Task: estimate the RPBE result for Sn at the coherent interface of Ir(111) with Ru(0001) (one solute atom per 0.77 nm², matched at 1:1 surface cells, rotated by 0°, Ru strained by 0.5% and 0.5%) (remark: the same calculation in r2SCAN missed its lab check; an idealized interface, with no sites tried inside the Ru; the conductor would break within itself first).
Answer: Rice-Wang change in the work of separation per solute atom (negative if embrittling) (solute on the Ru fracture surface) -1.78 eV

Task: estimate the RPBE result for In at the [1-10] Σ11 (113) symmetric tilt grain boundary in bcc Mo (one solute per 0.99 nm² of boundary area) (remark: only its sign in r2SCAN was checked against measurements).
Answer: Rice-Wang change in the work of separation per solute atom (negative if embrittling) (solute left where the cleavage finds it) -0.85 eV

Task: estimate the RPBE result for Ag solute at the Σ13 (31-40)/[0001] symmetrical tilt grain boundary of hcp Ru (one solute per 0.83 nm² of boundary area) (remark: only its sign in r2SCAN was checked against measurements; the host has moments that may be an artifact).
Answer: Rice-Wang change in the work of separation per solute atom (negative if embrittling) (solute left where the cleavage finds it) -0.89 eV

Q: What does RPBE give for Mn in place of Al at the coincident-lattice interface between the Al-terminated (001) face of θ-CuAl2 and the N-terminated (0001) face of WC-type TaN (one impurity atom per 1.08 nm², near-coincidence match of 3:15 surface cells, in-plane rotation 15°, misfit accommodated by straining TaN 0.1% and -3.7%) (remark: the same calculation in r2SCAN missed its lab check; an idealized interface, with no sites tried inside the TaN; may depend strongly on the coverage; the conductor would break within itself first; the fracture surfaces are metastable)?
A: The Rice-Wang change in the work of separation per solute atom (negative if embrittling) (solute on the CuAl2 fracture surface) is -0.26 eV.

Q: What does DFT (PBEsol) give for Co substituting for Si at the coincidence interface of tetragonal MoSi2(110) with Ti-terminated TiN(111) (one solute atom per 0.71 nm², matched at 4:9 surface cells, rotated by 0.1°, TiN strained by 0.9% and 0.6%) (remark: the same calculation in r2SCAN missed its lab check; an idealized interface, with no sites tried inside the TiN; the conductor would break within itself first)?
A: The Rice-Wang change in the work of separation per solute atom (negative if embrittling) (solute on the TiN fracture surface) is 1.04 eV.

Q: What does HSE06 hybrid DFT give for Zr substituting for Hf at the (101) twin boundary in monoclinic HfO2 (charge 0, one solute atom per 0.82 nm²) (remark: not checked against measurements)?
A: The Rice-Wang change in the work of separation per solute atom (negative if embrittling) (solute at its most stable site on either fracture surface) is -0.07 eV.

Task: estimate the RPBE result for interstitial C at the coincidence interface of NiAl(110) with Ru(0001) (one solute atom per 0.93 nm², matched at 8:15 surface cells, rotated by 30°, Ru strained by -0.2% and -2.2%) (remark: the same calculation in r2SCAN missed its lab check; an idealized interface, with no sites tried inside the Ru; the conductor would break within itself first).
Answer: Rice-Wang change in the work of separation per solute atom (negative if embrittling) (solute on the Ru fracture surface) -0.59 eV

Q: What does DFT (PBEsol) give for argon at the Σ17 (410)[001] symmetric tilt boundary in face-centered cubic copper (one solute per 0.79 nm² of boundary area) (remark: only its sign in r2SCAN was checked against measurements)?
A: The Rice-Wang change in the work of separation per solute atom (negative if embrittling) (solute left where the cleavage finds it) is -3.32 eV.

Q: What does RPBE give for interstitial N at the coincidence interface of C54 TiSi2(001) with N-terminated wurtzite AlN(000-1) (one solute atom per 0.79 nm², matched at 4:9 surface cells, rotated by 0.1°, AlN strained by 2.5% and 1.9%, with a the shortest axis and c the longest) (remark: the same calculation in r2SCAN missed its lab check; an idealized interface, with no sites tried inside the AlN; on the faces it's nearly two separate defects; the fracture surfaces are metastable; may depend strongly on the coverage; the conductor would break within itself first; includes a transfer of charge that parted faces wouldn't have)?
A: The Rice-Wang change in the work of separation per solute atom (negative if embrittling) (solute on the AlN fracture surface) is 0.22 eV.

Task: estimate the DFT (PBEsol) result for Mg segregated at the Σ9 (114)[1-10] symmetric tilt grain boundary in fcc Rh (one solute per 1.23 nm² of boundary area) (remark: only its sign in r2SCAN was checked against measurements; the fracture surfaces are metastable).
Answer: Rice-Wang change in the work of separation per solute atom (negative if embrittling) (solute left where the cleavage finds it) 0.20 eV

Q: What does r2SCAN meta-GGA give for interfacial W in the Cu(111)/N-TiN(111) coincidence interface (N-terminated TiN) (one impurity atom per 0.66 nm², near-coincidence match of 4:3 surface cells, in-plane rotation 30°, misfit accommodated by straining TiN -2.4% and -2.4%) (remark: this method missed its lab check; an idealized interface, with no sites tried inside the TiN; the two sides sheared, so it depends on the coverage)?
A: The Rice-Wang change in the work of separation per solute atom (negative if embrittling) (solute on the TiN fracture surface) is -1.02 eV and the change in the work of separation per area (solute on the TiN fracture surface) is -0.25 J/m².

Q: What does DFT (PBEsol) give for Cu-on-Si substitution at the tetragonal-WSi2(110)/3C-SiC(111) coincidence interface, Si-terminated on the SiC side (one impurity atom per 0.71 nm², near-coincidence match of 4:9 surface cells, in-plane rotation 0.2°, misfit accommodated by straining SiC -1.7% and -2.5%) (remark: the same calculation in r2SCAN missed its lab check; an idealized interface, with no sites tried inside the SiC; includes a transfer of charge that parted faces wouldn't have)?
A: The Rice-Wang change in the work of separation per solute atom (negative if embrittling) (solute on the SiC fracture surface) is 0.48 eV.

Q: What does DFT (PBEsol) give for the Σ5 (210)[001] symmetric tilt coincidence-site-lattice boundary in CsCl-type RuAl with P occupying the Al site (one solute per 1.19 nm² of boundary area) (remark: not checked against measurements)?
A: The Rice-Wang change in the work of separation per solute atom (negative if embrittling) (solute left where the cleavage finds it) is 0.50 eV.

Task: estimate the DFT (PBEsol) result for Ti on the Mo site at the tetragonal MoSi2(110)/Si-terminated 3C-SiC(111) coincidence interface (one impurity atom per 0.71 nm², near-coincidence match of 4:9 surface cells, in-plane rotation 0.1°, misfit accommodated by straining SiC -2% and -2.3%) (remark: the same calculation in r2SCAN missed its lab check; an idealized interface, with no sites tried inside the SiC; includes a transfer of charge that parted faces wouldn't have).
Answer: Rice-Wang change in the work of separation per solute atom (negative if embrittling) (solute on the SiC fracture surface) 1.83 eV

Q: What does DFT (PBEsol) give for Sb replacing Si at the coincidence-lattice interface between Si-terminated CoSi2(111) and Ta-terminated TaN(0001) in the WC structure (one impurity atom per 0.86 nm², near-coincidence match of 7:12 surface cells, in-plane rotation 10.9°, misfit accommodated by straining TaN -2.2% and -2.2%) (remark: the same calculation in r2SCAN missed its lab check; an idealized interface, with no sites tried inside the TaN; the conductor would break within itself first)?
A: The Rice-Wang change in the work of separation per solute atom (negative if embrittling) (solute on the CoSi2 fracture surface) is -1.95 eV.

Q: What does RPBE give for In at the Ru(0001)/bcc Ta(110) coincidence interface (Γ = 1/0.76 atoms/nm², 6:5 interface supercell, twisted by 19.5°, Ta lattice strained 0.2% and -1.8%) (remark: the same calculation in r2SCAN missed its lab check; an idealized interface, with no sites tried inside the Ta; the conductor would break within itself first)?
A: The Rice-Wang change in the work of separation per solute atom (negative if embrittling) (solute on the Ru fracture surface) is -1.96 eV.

Task: estimate the RPBE result for interstitial oxygen at the Σ = 5 (210)[001] symmetrical tilt grain boundary in Al3Sc (L12 structure) (one solute per 1.12 nm² of boundary area) (remark: not checked against measurements).
Answer: Rice-Wang change in the work of separation per solute atom (negative if embrittling) (solute at its most stable site on either fracture surface) -1.02 eV

Q: What does RPBE give for Mn at the coincidence boundary between Ir (111) and Ti (0001) (Γ = 1/1.02 atoms/nm², 16:13 interface supercell, twisted by 13.9°, Ti lattice strained 2.7% and 2.7%) (remark: the same calculation in r2SCAN missed its lab check; an idealized interface, with no sites tried inside the Ti; the interface's composition is only metastable; a lower structure may exist; the conductor would break within itself first)?
A: The Rice-Wang change in the work of separation per solute atom (negative if embrittling) (solute on the Ti fracture surface) is 1.23 eV.

Q: What does RPBE give for substitutional Co on the Mo sublattice at the (211) twin boundary in C11b MoSi2 (one solute per 0.85 nm² of boundary area) (remark: not checked against measurements)?
A: The Rice-Wang change in the work of separation per solute atom (negative if embrittling) (solute at its most stable site on either fracture surface) is -1.34 eV.

Task: estimate the RPBE result for sulfur at the (0001)/(0001) ruthenium–titanium coincidence interface (Γ = 1/1.01 atoms/nm², 16:13 interface supercell, twisted by 13.9°, Ti lattice strained 2.2% and 2.2%) (remark: the same calculation in r2SCAN missed its lab check; an idealized interface, with no sites tried inside the Ti; the conductor would break within itself first).
Answer: Rice-Wang change in the work of separation per solute atom (negative if embrittling) (solute on the Ru fracture surface) -1.92 eV

Task: estimate the DFT (PBEsol) result for Ni substituting for Ir at the Σ5 (310)[001] symmetric tilt grain boundary in CsCl-type IrAl (one solute atom per 0.85 nm²) (remark: not checked against measurements).
Answer: Rice-Wang change in the work of separation per solute atom (negative if embrittling) (solute at its most stable site on either fracture surface) -0.06 eV

Task: estimate the DFT (PBEsol) result for Mo at the coincidence interface of Ir(111) with N-terminated TiN(111) (one solute atom per 1.02 nm², matched at 16:13 surface cells, rotated by 13.9°, TiN strained by 0.8% and 0.8%) (remark: the same calculation in r2SCAN missed its lab check; an idealized interface, with no sites tried inside the TiN).
Answer: Rice-Wang change in the work of separation per solute atom (negative if embrittling) (solute on the TiN fracture surface) 1.32 eV

Q: What does DFT (PBEsol) give for molybdenum at the Σ3 (111)[1-10] symmetric tilt grain boundary in fcc iridium (one solute per 0.77 nm² of boundary area) (remark: only its sign in r2SCAN was checked against measurements)?
A: The Rice-Wang change in the work of separation per solute atom (negative if embrittling) (solute at its most stable site on either fracture surface) is -0.22 eV.

Task: estimate the r2SCAN meta-GGA result for C11b WSi2 (114)[1-10] symmetric tilt grain boundary containing interstitial C (one solute per 0.82 nm² of boundary area) (remark: not checked against measurements).
Answer: Rice-Wang change in the work of separation per solute atom (negative if embrittling) (solute at its most stable site on either fracture surface) -1.84 eV and change in the work of separation per area (solute at its most stable site on either fracture surface) -0.36 J/m²